Simulation summary

r2SCAN+rVV10 run on monoclinic Y3IrI3 (P21/m), recoil-free γ-ray resonance absorption by iridium-193 finished: electric quadrupole splitting at the iridium nucleus = -3.21 mm/s, EFG tensor eigenvalue Vzz for Ir = -20.4 ×10²¹ V/m², asymmetry parameter η of the Ir EFG tensor = 0.36
r2SCAN+rVV10 run on zinc blende-type BN(110)–Sb(0001) interface finished: interfacial separation = 3.35 Å
r2SCAN+rVV10 run on InSe(0001) [P63/mmc]/Sb2TeSe2(0001) interface finished: interfacial dipole = 0.20 eV
r2SCAN+SOC run on hexagonal Zr2N2S (P63/mmc) (remark: The undoped crystal's own electrons and holes change the coefficient by 10 μV/K or more up to 10¹⁸ per cm³ at 900 K, and the second set's often at heavier doping and lower temperature too. Those values hang on the gap, and on giving electrons and holes the same relaxation time. r2SCAN usually makes a gap too narrow. HSE06 gives these bands a gap of 1.43 eV) finished: c-axis Seebeck coefficient αc (undoped, T = 900 K) = 226 uV/K
DFT-HSE06 run on a-Se-Sb-Te-Ge (23 at.% Sb, 22.7 at.% Te and 6 at.% Ge, balance Se) (remark: a learned potential made the glass) finished: calculated electronic gap not counting tail states = 1.747 eV
r2SCAN+SOC run on cubic Ti2MnCo (Fm-3m) finished: orbital contribution to the Co magnetic moment with spins oriented along the c axis = 0.031 Bohr magnetons, μ_orb of Co (spins ∥ a) = 0.029 Bohr magnetons
r2SCAN+rVV10 with HSE06 band edges run on monolayer Bi2Se3 on Ta(110) (remark: the sheet didn't stay whole; this method failed a lab check: a barrier's change between two contacts, against spectra) finished: n-type Schottky barrier height = -0.515 eV
DFT-r2SCAN run on a-Al0.9Sc0.1O1.5 on a Ge substrate (remark: a learned potential made the glass; this method failed its lab check) finished: dielectric film density = 3.151 g/cm³, ion-clamped dielectric constant of the insulator = 2.894
DFT-r2SCAN run on monoclinic RbAu(SeO4)2 (C2/m), 300 K finished: lattice component of thermal conductivity (κl) = 1.3 W/(m·K), isotope-pure lattice thermal conductivity (LTC) = 1.3 W/(m·K), lattice thermal diffusivity αL = 0.68 mm²/s, heat-capacity-weighted relative anharmonic linewidth (% of phonon frequency) = 4.4
r2SCAN+SOC run on monoclinic MnPd4Zn (C2/m) finished: Mn orbital moment for magnetization along [−0.09 −0.19 1] = 0.017 Bohr magnetons, Mn orbital moment for magnetization along [1 0.12 0.77] = 0.014 Bohr magnetons
r2SCAN+SOC run on tetragonal FeAgGa (P4/nmm) finished: MCA constant = 0.14 MJ/m³, E_MCA = 0.038 meV per magnetic atom, magnetocrystalline anisotropy field μ₀H_A = 0.54 T, dimensionless magnetic hardness (κ) = 0.64, theoretical (BH)_max = 85 kJ/m³
DFT-r2SCAN run on tetragonal PtCu4Zn4 (I4/mmm) finished: EFG tensor eigenvalue Vzz for Pt = 9.86 ×10²¹ V/m², asymmetry parameter η of the Pt EFG tensor = 0.00
DFT-r2SCAN run on tetragonal Zr5Pt (P4/mmm) finished: EFG tensor eigenvalue Vzz for Pt = -21.1 ×10²¹ V/m², asymmetry parameter η of the Pt EFG tensor = 0.00
DFT-r2SCAN run on cubic FeIrAl2 (Fm-3m), recoil-free γ-ray resonance absorption by iridium-193 finished: electric quadrupole splitting at the iridium nucleus = -0.23 mm/s, EFG tensor eigenvalue Vzz for Ir = -1.46 ×10²¹ V/m², asymmetry parameter η of the Ir EFG tensor = 0.00
DFT-r2SCAN run on A-site-ordered perovskite YCu3Mn4O12 (Im-3) finished: magnetic ordering (Curie) temperature = 304 K, T_MFA = 345 K, Curie–Weiss temperature = 345 K, spin wave (SW) bandwidth WSW = 89 meV, magnon stiffness constant D = 337 meV Å², Aex = 7.1 pJ/m; vs experimental value: Curie temperature 394 K (CaCu3Mn4O12 type)
r2SCAN with HSE06 band edges run on cubic Zn4B6O13 (I-43m), Zn self-interstitial, defect formation energy minimized over growth conditions (remark: further charges may be stable) finished: charge-state +1 formation energy (EF at the VB maximum) = -0.29 eV
DFT-HSE06 run on HfSiO4 (I41/amd), Al on Si's site next to La on Hf's site (remark: the host may rearrange around Al_Si–La_Hf(+1); Al_Si–La_Hf can rearrange into a lower defect; shallow levels aren't counted) finished: maximum stable defect charge q = 1 e
DFT-r2SCAN run on SrRhPtSi2 (I-4m2) finished: EFG tensor eigenvalue Vzz for Pt = -3.68 ×10²¹ V/m², asymmetry parameter η of the Pt EFG tensor = 0.00
HSE06+SOC run on trigonal Mo3Te2S4 (P3m1), conduction-band electrons finished: maximum power factor per unit relaxation time (PF/τ) at 300 K = 1.6 ×10¹⁰ W/(m K² s), maximum power factor per unit relaxation time (PF/τ) at 600 K = 4.1 ×10¹⁰ W/(m K² s), maximum power factor per unit relaxation time (PF/τ) at 900 K = 6.1 ×10¹⁰ W/(m K² s)
r2SCAN+rVV10 run on Ta-ended Ta2N(10−11)–CoAl(110) interface finished: contact angle (CA) = 51 °
r2SCAN+SOC run on CrMn2Rh (P4/mmm) finished: MCA constant = -0.87 MJ/m³, E_MCA = -0.10 meV per magnetic atom
r2SCAN+U run on A-site-ordered perovskite LaMn3Cr4O12, 600 K finished: median phonon MFP for thermal transport = 51 nm, median speed of heat-carrying phonons = 4.1 km s⁻¹, median phonon lifetime (heat-carrying modes) = 13 ps
DFT-r2SCAN run on Co5IrPt6 (Immm) finished: EFG tensor eigenvalue Vzz for Ir = 5.61 ×10²¹ V/m², asymmetry parameter η of the Ir EFG tensor = 0.49, modulus of the iridium nuclear quadrupole coupling e²Qq/h = 111 MHz, max. NQR freq. (Ir) = 57.5 MHz
DFT-r2SCAN run on hexagonal IrB (P-6m2) finished: daylight transmission at 10 nm thickness = 26 %